When the formation of surface-bound cyclopentadiene (C5H6) and H from adsorbed cyclo[CH2CH2CHCHCH] on the Si termination of CoSi2(111) is calculated with harmonic transition-state theory on optB88-vdW//rev-vdW-DF2 (remark: the same calculation in rev-vdW-DF2 missed its lab check on barriers), the log10 of the forward rate constant in s⁻¹ (200 °C) is 8.4, the log10 of the forward rate constant in s⁻¹ (300 °C) is 9.4, the log10 of the forward rate constant in s⁻¹ (400 °C) is 10.1 and the log10 of the backward rate constant in s⁻¹ (300 °C, per site at unit coverages) is 10.4.
We ran transition-state theory on r²SCAN+rVV10 on the reaction EtOH → OEt* + H* (by O-H scission; EtOH = ethanol) on a-TiO2 slab with 4.1 surface OH per nm² (1.46 nm² slab cell, gas phase at 10 Pa) (remark: this method missed its lab check on sticking probabilities; one patch of a glass that a learned potential made; the product can fall back, so it assumes a further step that takes 1 s; the saddle may be that of another motion; with estimated vibrations) and found that its log10 of the net rate per site in s⁻¹, ignoring competing reactions (150 °C) is -6.2, its log10 of the net rate per site in s⁻¹, ignoring competing reactions (250 °C) is -7.0, its log10 of the net rate per site in s⁻¹, ignoring competing reactions (350 °C) is -7.9 and its log10 of the net rate per site in s⁻¹, ignoring competing reactions (450 °C) is -8.6.
When the reaction O-H* + Hf(NMe2)4 → O-Hf(NMe2)3* + HNMe2 (Hf(NMe2)4 = tetrakis(dimethylamido)hafnium) at a full inhibitor layer of aniline (bound by aniline + OH* → C6H6N* + H2O; 4.2 per nm²) on a-HfO2 slab with 6.7 surface OH per nm² (1.19 nm² slab cell, gas phase at 10 Pa) is calculated with transition-state theory on ωB97M-V//r²SCAN+rVV10 (remark: not checked against measurements; a surface atom is drawn up, over an unknown barrier; an unconfirmed saddle; one patch of a glass that a learned potential made; with estimated vibrations), the log10 of the rate constant of the reaction from the adsorbed state in s⁻¹ (250 °C) is -13.6.
When gaseous GeOBr (name: bromooxogermanium) is calculated with ωB97M-V//ωB97X-D3(BJ) (remark: not checked against measurements), the adiabatic ionization energy (the cation is rearranged) is 8.72 eV, the vertical electron affinity is 3.12 eV, the adiabatic electron affinity is 3.57 eV and the anion vertical detachment energy is 3.86 eV.
When the cleavage of the Ge–H bond in the GeH2(SiH3)–H cluster model of SiGe by OH⁻ in aqueous solution (adduct-free direct pathway, 1 M etchant, 3 added explicit waters) is calculated with ωB97M-V/SMD//B3LYP-D4 (remark: this method missed its lab check; ωB97M-V's barriers for Ge and SiGe are far above those from measured etch rates), the Gibbs energy barrier at 25 °C (largest rise from the reactants or any minimum reached first) is 120.5 kJ/mol, the log10 of the Eyring rate per bond in s⁻¹ (25 °C, 1 mol/L of etchant) is -8.3 and the log10 of the second-order Eyring rate constant per bond in L mol⁻¹ s⁻¹ (25 °C, dilute limit) is -8.3.
We ran RPBE//r²SCAN+rVV10 on the reaction Ni(dmae)* + Cl* + Hdmae(g) → Ni(dmae)2* + HCl(g) (dmae = 2-dimethylaminoethoxide) at a top Ni atom (originally bonded to 5 Cl) on NiCl2 (10-14) surface (in-plane supercell area: 1.44 nm2) (remark: not checked against measurements) and found that its reaction energy of the ligand's uptake is 0.75 eV.
When a surface Zr atom (bonded to 6 O, and to Cl of the adsorbate; 1.3 Å below the adsorbate-free surface's top heavy atom; one of 4 alike) beside reacted SiCl4 (split into Cl3Si (on O and Zr) and Cl (on Zr)) on bare monoclinic ZrO2(-111) (coverage 0.75 per nm²) is calculated with r²SCAN+rVV10 (remark: other products may be lower), the shortest bond length Zr-O is 2.06 Å, the longest bond length Zr-O is 2.22 Å and the bond length Zr-Cl (to the adsorbate) is 2.62 Å.
When TaCl5 adsorbed on a full inhibitor layer of butanethiol (bound by BuSH → C4H9S* + ½ H2; 6.1 per nm²), less one molecule per cell, on clean Cu(111) (1.48 nm² slab cell, gas phase at 10 Pa) is calculated with transition-state theory on r²SCAN+rVV10 (remark: not checked against measurements; with estimated vibrations), the log10 of the equilibrium fractional coverage by the intact molecule, ignoring reactions (400 °C) is -8.1.
When CH3CCHCCH2* → CH2CCHCCH2* + H* on Al/Sc-terminated Al3Sc(111) is calculated with harmonic transition-state theory on optB88-vdW//rev-vdW-DF2 (remark: the same calculation in rev-vdW-DF2 missed its lab check on barriers), the log10 of the forward rate constant in s⁻¹ (200 °C) is 5.0, the log10 of the forward rate constant in s⁻¹ (300 °C) is 6.4, the log10 of the forward rate constant in s⁻¹ (400 °C) is 7.4 and the log10 of the backward rate constant in s⁻¹ (300 °C, per site at unit coverages) is 7.9.
We ran ωB97M-V//ωB97X-D3(BJ) on cleavage of free Si(CF3)Cl⁺ into Si(CF3) and Cl with the charge retained on the Cl fragment (remark: not checked against measurements) and found that its dissociation energy at 0 K is 8.05 eV.
When the surface reaction SiBr2I(ads) → SiBrI(ads) + Br(ads) on C49-TiSi2(021) with Si termination (lattice parameters a < c < b) is calculated with harmonic transition-state theory on rev-vdW-DF2 (remark: this method missed its lab check on barriers; the surface itself rearranges; a bond is so stretched that an adsorbate may be little more than its pieces; the barrier may be far too high, as the path may not begin at the reactant's lowest pose), the log10 of the forward rate constant in s⁻¹ (200 °C) is 5.6, the log10 of the forward rate constant in s⁻¹ (300 °C) is 6.9 and the log10 of the forward rate constant in s⁻¹ (400 °C) is 7.8.
When the band of the Si-Si stretch of SiH3 bonded to Si (mixed with the motion of the slab's own bonds; Si-Si stretch of SiH2 bonded to two Si; one mode per cell) at the reacting site before the step Si2H5* → SiH* + SiH4(g) (at two bonded surface atoms (Si-Si2H5 and Si-H)) on Si(110) surface with all other sites capped by H (slab model with a cell area of 1.3 nm²) is calculated with PBEsol (remark: not checked against measurements; less sure, as it couples to atoms that were held; rough, from few k-points), the infrared intensity (per cell, summed over both in-plane directions) is 7.0 km/mol.
We ran HSE06 on P21/c ZrO2 with 6.25% of the cations replaced by Ag, charge-balanced by O vacancies at 4.69% site concentration (fully relaxed, single Zr30Ag2O61 SQS) (remark: not checked against measurements) and found that its mean optical permittivity is 4.47.
We ran r²SCAN+rVV10 on a parallel-plate capacitor of wurtzite-type AlN(0001) with both Al(001) plates grounded (sharp-interface monodomain model, 8 cation planes numbered from tail to head of P, Al (fcc, Fm-3m) strained to the film's in-plane cell) (remark: not checked against measurements; an electrode reconstructed) and found that its out-of-plane polar cation-anion offset in cation plane 7 is 0.59 Å and its out-of-plane polar cation-anion offset in cation plane 8 is 0.62 Å.
When orthorhombic LuSi [Cmcm] (0.2 at.% Si-rich) is calculated with PBEsol + transition-state theory with r²SCAN vibrations (remark: the same calculation in r2SCAN missed its lab check on diffusion in compounds; a lower path may exist), the Arrhenius activation energy at 300 °C of the net-transport (not tracer) diffusivity of Si (along c) is 2.62 eV, the log10 of the net-transport (not tracer) diffusivity of Si in cm²/s at 100 °C (along c) is -39.4, the log10 of the net-transport (not tracer) diffusivity of Si in cm²/s at 300 °C (along c) is -27.7 and the log10 of the net-transport (not tracer) diffusivity of Si in cm²/s at 400 °C (along c) is -24.1.
When an O atom (bonded to 3 In and 1 Zn; 3.51 Å from the defect) at an O vacancy holding two H (charge 0; as two H on metals; the missing O was bonded to 1 In and 2 Ga; nearest metals Ga at 2.0 Å, Ga at 2.0 Å, In at 2.4 Å, Zn at 2.9 Å and Zn at 3.0 Å) in non-crystalline InGaZnO4 is calculated with LAK on r²SCAN geometries (remark: such values missed their lab check; a learned potential made the glass), the quadrupole coupling C_Q of ¹⁷O is -2.98 MHz.
We ran optB88-vdW//rev-vdW-DF2 on the reaction Al(C2H5)3* → Al(C2H5)2* + C2H5* on Al/Ni-terminated NiAl(110) precovered with 6.4 Cl per nm² (0.94 nm² cell) (remark: the same calculation in rev-vdW-DF2 missed its lab check on clean surfaces' barriers; the layer rearranges into a higher form than its reference, and a lower one may exist; the search may have missed a lower arrangement of the layer; it binds differently on the clean surface) and found that its energy of the transition state less that on the clean surface, both relative to the gas is 0.24 eV.
We ran vdW-DF2 on HCHO on O-precovered Ir(111) (quarter monolayer, fcc hollows, 2×2 periodicity) (intact molecule, surface coverage 0.98 nm^-2) (remark: not checked against measurements; at best metastable, as a reacted form is lower in r2SCAN+rVV10) and found that its adsorption energy (negative if bound) is -0.20 eV.
When the removal of one bromine atom from an isolated ReBr5 molecule to leave ReBr4 is calculated with B2GP-PLYP-D3(BJ)//ωB97X-D3(BJ) (remark: not checked against measurements), the bond dissociation energy at 0 K is 2.31 eV.
We ran TASK on r²SCAN geometries on hexagonal ZnO (P63mc) in which Zr substitutes for 2.08% of the Zn (dopant concentration 8.8×10²⁰ cm⁻³) (non-SOC calculation, ordered array of neutral impurities, host at its undoped r2SCAN lattice constants) (remark: not checked against measurements) and found that its dopant scattering potential for electrons (rms matrix element times cell volume, between states 0.60 Å⁻¹ apart and 1.05 eV from the band edge) is 28 eV Å³.
When gaseous SnMe3(dmae)⁻ (doublet, anion of: (2-dimethylaminoethoxo)trimethyltin) is calculated with ωB97X-D3(BJ) (remark: the ion is at best metastable), the Hirshfeld charge on the Sn atom is 0.29 e, the least positive Hirshfeld charge on one methyl ligand is -0.30 e, the most positive Hirshfeld charge on one methyl ligand is -0.25 e, the Hirshfeld charge on the 2-dimethylaminoethoxo ligand is -0.50 e, the Hirshfeld spin population on the Sn atom is 0.55 and the lowest Hirshfeld spin population on one methyl ligand is 0.02.
We ran r2SCAN on S substituting for Si at the coincidence interface of Pnma NiSi(010) with Ta-terminated WC-type TaN(0001) (one solute atom per 1.42 nm², matched at 5:19 surface cells, rotated by 7.4°, TaN strained by 3.5% and -3%) (remark: this method missed its lab check; an idealized interface, with no sites tried inside the TaN; the fracture surfaces are metastable; the host has moments that may be an artifact; the conductor would break within itself first) and found that its Rice-Wang change in the work of separation per solute atom (negative if embrittling) (solute on the NiSi fracture surface) is -1.85 eV and its change in the work of separation per area (solute on the NiSi fracture surface) is -0.21 J/m².
When interstitial Ru in amorphous SiBCN containing 8% H (defect charge +2, energetically preferred site of each cell, arithmetic mean over cells) is calculated with r2SCAN (remark: this method missed its lab check; the glass is a bond-switching model; the guest binds to a flaw of the glass in some cells), the distance from Ru to its nearest atom is 2.02 Å.
When bis(ethylbenzene)molybdenum adsorbed on a full inhibitor layer of bis(dimethylamino)dimethylsilane (bound by SiMe2(NMe2)2 → SiC4H12N* + C2H6N*; 1.3 per nm²), less one molecule per cell, on bare W(110) (1.48 nm² cell) is calculated with transition-state theory on r²SCAN+rVV10 (remark: not checked against measurements; a structure isn't fully relaxed; crowded by its periodic images; with estimated vibrations), the Arrhenius activation energy of molecular desorption (250 °C) is 3.24 eV, the log10 of the prefactor of molecular desorption in s⁻¹ (250 °C) is 19.9, the log10 of the rate constant of molecular desorption in s⁻¹ (150 °C) is -18.7, the log10 of the rate constant of molecular desorption in s⁻¹ (250 °C) is -11.3 and the log10 of the rate constant of molecular desorption in s⁻¹ (350 °C) is -6.3.
When gaseous Co(SiCl3)(CO)2 (name: dicarbonyl(trichlorosilyl)cobalt) is calculated with B2GP-PLYP-D3(BJ)//ωB97X-D3(BJ) (remark: a ground state's spin is unsure), the electronic energy of the singlet relative to the triplet is -0.83 eV.
We ran ωB97M-V//ωB97X-D3(BJ) on the gas-phase dissociation ZrCl2(OiPr)⁺ → ZrCl(OiPr) + Cl⁺ (remark: not checked against measurements; a ground state's spin is unsure) and found that its dissociation energy at 0 K is 11.41 eV.
When gaseous ZnMe(O2CH) is calculated with PBE0-D3(BJ), the Zn-C distance (centre to ligand) is 1.919 Å, the Zn-O distance (centre to ligand) is 2.051 Å, the intrinsic atomic orbital charge on the central Zn is 1.29 e and the Bader charge on the central Zn is 1.04 e.
We ran transition-state theory on ωB97M-V//r²SCAN+rVV10 with a CCSD(T) cluster correction on the reaction PH3(g) → PH2* + H* (dissociative adsorption; PH2 goes to the Si atom and H to the Ge atom) at the two atoms of one dimer (bare Si and bare Ge) on Si(001)-(2×1) with all other surface sites capped by H (2.36 nm² simulation cell) (remark: r2SCAN+rVV10 missed its lab check on barriers) and found that its log10 of the rate of crossing the barrier in s⁻¹ (from the gas at 1 Torr, per free site, 400 °C) is 3.8, its log10 of the rate of crossing the barrier in s⁻¹ (from the gas at 1 Torr, per free site, 600 °C) is 3.5, its log10 of the rate of crossing the barrier in s⁻¹ (from the gas at 1 Torr, per free site, 800 °C) is 3.3, its log10 of the rate of crossing the barrier in s⁻¹ (from the gas at 1 Torr, per free site, 1000 °C) is 3.3, its log10 of the rate constant of crossing the barrier in s⁻¹ (from the adsorbed state, 400 °C) is 6.5 and its log10 of the rate constant of crossing the barrier in s⁻¹ (from the adsorbed state, 600 °C) is 7.9.
We ran RPBE//r²SCAN+rVV10 on the reaction O-GaEt2* + H2O + H2O → O-GaEt(OH)* + C2H6 + H2O (co-reactant's ligand exchange; following O-H* + GaEt3 → O-GaEt2* + C2H6; the grafted Ga is bonded to one O and one OH of the surface) on α-cristobalite SiO2(101) with 4.9 single silanols per nm² (1.63 nm² cell) (remark: not checked against measurements) and found that its co-adsorption energy of both molecules before reaction (negative if bound) is -0.87 eV, its reaction energy (from the separated reactants to the separated products) is -0.86 eV, its reaction energy (from the separated reactants to the separated products, at the best site found) is -1.32 eV, its reaction energy (from the separated reactants to the adsorbed products, before desorption) is -0.72 eV and its desorption energy of both gaseous products is -0.13 eV.
We ran ωB97M-V//ωB97X-D3(BJ) on the electron-induced heterolysis Mo(PF3)4 → Mo(PF3)3⁺ + PF3⁻ in the gas phase (remark: not checked against measurements) and found that its thermochemical threshold energy at 0 K is 9.76 eV.
We ran LAK on r²SCAN geometries on a Ga atom (bonded to 4 O; 3.03 Å from the defect) at interstitial H (charge -1; as a hydroxyl; nearest metals In at 2.6 Å, In at 2.8 Å, In at 2.9 Å, Ga at 3.0 Å and In at 3.1 Å) in amorphous In-Ga-Zn oxide (In:Ga:Zn = 2:2:1) (remark: such values missed their lab check; a learned potential made the glass; the structure isn't a minimum in HSE06; metals trap two of the electrons, and in HSE06 such forms are almost never as stable as charge +1; includes a lasting rearrangement of the glass) and found that its quadrupole coupling C_Q of ⁷¹Ga is 12.0 MHz.
When a shorted capacitor of wurtzite GaN (0001) between C-ended TaC(111) electrodes (8 cation planes thick, rock-salt TaC strained to fit the film, single domain, at the interface that the polarization points away from) is calculated with r²SCAN+rVV10 (remark: not checked against measurements; an interface reacted), the areal density of contacts from the film's N to the electrode's Ta is 34.2 per nm², the shortest length of contacts from the film's N to the electrode's Ta is 2.21 Å and the mean length of contacts from the film's N to the electrode's Ta is 2.23 Å.